First-principles data

Ni$_2$Pd$_2$SiGe$_3$ (Pm) (SL with (m, n) = (2, 2)) was studied in SCAN, where its density of states N(E) averaged over approximately E$_F$ ± 0.4 eV equals 0.295 states/eV per atom.

Within GGA-PBEsol, molybdenum diboride (P6$_3$/mmc) is found to have a density of states N(E) averaged over approximately E$_F$ ± 0.4 eV of 0.265 states/eV per atom.

Within GGA-PBEsol, TiZrN$_2$ (titanium zirconium nitride) (P$\bar{6}$m2) is found to have a density of states N(E) averaged over approximately E$_F$ ± 0.4 eV of 0.292 states/eV per atom.

Within r²SCAN, Br3 Cl3 Cs2 W1 (R3̄m, No. 166) (2 + 2 superlattice) (remark: doubtful) is found to have a density of states N(E) averaged over approximately E$_F$ ± 0.4 eV of 0.803 states/eV per atom.

PtPdGe$_2$ (platinum palladium germanide) (Pmc2$_1$) was studied in optB86b-vdW, where its density of states N(E) averaged over approximately E$_F$ ± 0.4 eV equals 0.292 states/eV per atom.

Zr2SSeTe2 (P3m1) was studied in PBE+D3(BJ), where its density of states N(E) averaged over approximately E$_F$ ± 0.4 eV equals 0.263 states/eV per atom.

bismuth antimonide (P2/m) (SL with (m, n) = (3, 3)) was studied in GGA-PBEsol (remark: doubtful: differences from other cells or methods may come from unequal k-meshes, smearings or other settings), where its density of states N(E) averaged over approximately E$_F$ ± 0.4 eV equals 0.206 states/eV per atom.

Within GGA-PBE, Hg2SiGeN4 (P3m1) (1 + 1 superlattice) (remark: doubtful) is found to have a density of states N(E) averaged over approximately E$_F$ ± 0.4 eV of 0.117 states/eV per atom.

Within TPSS, FeCoSb$_2$PS (Pm) (SL with (m, n) = (1, 1)) is found to have a density of states N(E) averaged over approximately E$_F$ ± 0.4 eV of 0.366 states/eV per atom, an electron spin polarization in an energy window around E$_F$ of -20.29 % and a max. atomic spin moment m$_s$ of 0.828 Bohr magnetons.

Within GGA-PBE, the Ta-W-Mo compound TaWMo$_4$ (Cmme) (SL with (m, n) = (2, 2)) is found to have a density of states N(E) averaged over approximately E$_F$ ± 0.4 eV of 0.556 states/eV per atom.

TaNbS$_2$F$_4$ (P4/mmm) (SL with (m, n) = (1, 1)) was studied in GGA-PBE, where its density of states N(E) averaged over approximately E$_F$ ± 0.4 eV equals 0.451 states/eV per atom.

Co$_2$GeSi (Pmn2$_1$) was studied in rSCAN, where its density of states N(E) averaged over approximately E$_F$ ± 0.4 eV equals 0.346 states/eV per atom, its electron spin polarization in an energy window around E$_F$ equals -17.21 % and its max. atomic spin moment m$_s$ equals 0.625 Bohr magnetons.

Within rev-vdW-DF2, TaWSe2S2 (P-6m2) (2 + 2 superlattice) (remark: doubtful) is found to have a density of states N(E) averaged over approximately E$_F$ ± 0.4 eV of 0.388 states/eV per atom.

Within GGA-PBEsol, CdHgO$_2$ (cadmium mercury oxide) (P4/nmm) (SL with (m, n) = (2, 2)) (remark: doubtful) is found to have a density of states N(E) averaged over approximately E$_F$ ± 0.4 eV of 0.121 states/eV per atom.

NbVO4 (Cmmm) (1 + 1 superlattice) was studied in GGA-PBE, where its density of states N(E) averaged over approximately E$_F$ ± 0.4 eV equals 0.527 states/eV per atom, its electron spin polarization in an energy window around E$_F$ equals 79.08 % and its max. atomic spin moment m$_s$ equals 1.327 Bohr magnetons.

Within GGA-PBEsol, La2SbO2 (I4/mmm) (remark: doubtful) is found to have a density of states N(E) averaged over approximately E$_F$ ± 0.4 eV of 0.177 states/eV per atom.

Within DFT-LDA, ZrTiSe4 (P-3m1) (1 + 1 superlattice) is found to have a density of states N(E) averaged over approximately E$_F$ ± 0.4 eV of 0.290 states/eV per atom.

MgVAsP (P$\bar{6}$m2) (SL with (m, n) = (2, 2)) was studied in revPBE, where its density of states N(E) averaged over approximately E$_F$ ± 0.4 eV equals 0.601 states/eV per atom and its max. atomic spin moment m$_s$ equals 0.000 Bohr magnetons.

Within DFT-LDA, CoCuAs$_2$P$_2$ (P1) (SL with (m, n) = (4, 4)) is found to have a density of states N(E) averaged over approximately E$_F$ ± 0.4 eV of 0.264 states/eV per atom.

PdNiTe$_2$Se$_2$ (P2) (SL with (m, n) = (2, 2)) was studied in GGA-PBEsol, where its density of states N(E) averaged over approximately E$_F$ ± 0.4 eV equals 0.487 states/eV per atom.

Ir2Cu3Ni3 (P2/m) (1 + 1 superlattice) was studied in GGA-PBE, where its density of states N(E) averaged over approximately E$_F$ ± 0.4 eV equals 1.244 states/eV per atom.

Within BLYP, CrFeCN (P3m1) (SL with (m, n) = (1, 1)) is found to have a density of states N(E) averaged over approximately E$_F$ ± 0.4 eV of 0.741 states/eV per atom, an electron spin polarization in an energy window around E$_F$ of -5.43 % and a max. atomic spin moment m$_s$ of 1.372 Bohr magnetons.

the Li-Al compound LiAl$_3$ (I4/mmm) was studied in optB86b-vdW, where its density of states N(E) averaged over approximately E$_F$ ± 0.4 eV equals 0.338 states/eV per atom.

Within MS2, the Li-Hf-Ta-V compound Li$_4$Hf$_2$TaV (Pmm2) (SL with (m, n) = (1, 1)) is found to have a density of states N(E) averaged over approximately E$_F$ ± 0.4 eV of 0.766 states/eV per atom.

Within DFT-LDA, TiSnS$_2$TeSe (P3m1) (SL with (m, n) = (1, 1)) is found to have a density of states N(E) averaged over approximately E$_F$ ± 0.4 eV of 0.219 states/eV per atom.

chromium disulfide (I$\bar{4}$2d) was studied in TPSS (remark: doubtful: the average over energy may be far from the value at the Fermi level itself, and can even change the other way), where its density of states N(E) averaged over approximately E$_F$ ± 0.4 eV equals 0.399 states/eV per atom and its electron spin polarization in an energy window around E$_F$ equals 90.99 %.

Within GGA-PBEsol, the Ir-Pt compound IrPt (P$\bar{6}$m2) (SL with (m, n) = (3, 3)) is found to have a density of states N(E) averaged over approximately E$_F$ ± 0.4 eV of 1.390 states/eV per atom.

Hf$_2$CN (R$\bar{3}$m) was studied in GGA-PBEsol, where its density of states N(E) averaged over approximately E$_F$ ± 0.4 eV equals 0.234 states/eV per atom.

LaYNi$_2$C$_4$ (lanthanum yttrium nickel carbide) (Pmm2) (SL with (m, n) = (1, 1)) was studied in DFT-LDA, where its density of states N(E) averaged over approximately E$_F$ ± 0.4 eV equals 0.376 states/eV per atom.

Within r²SCAN, PdNiTe$_4$ (palladium nickel telluride) (P2/m) is found to have a density of states N(E) averaged over approximately E$_F$ ± 0.4 eV of 0.474 states/eV per atom.

the Ti-Ta-Nb-Ru compound Ti$_2$TaNbRu$_4$ (P4/mmm) was studied in DFT-LDA (remark: doubtful), where its density of states N(E) averaged over approximately E$_F$ ± 0.4 eV equals 0.852 states/eV per atom.

Within GGA-PBEsol, the Ru-Os compound RuOs (P$\bar{6}$m2) (SL with (m, n) = (1, 1)) is found to have a density of states N(E) averaged over approximately E$_F$ ± 0.4 eV of 0.697 states/eV per atom, an unscreened plasma energy averaged over polarisation directions of 8.556 eV, a ħω_p,ab of 8.139 eV, a Drude plasma energy ħω_p along the c axis of 9.335 eV, a ρ × λ (directional average) of 5.088 10⁻¹⁶ Ω m² and a product of resistivity and electron mean free path in the ab plane of 5.769 10⁻¹⁶ Ω m².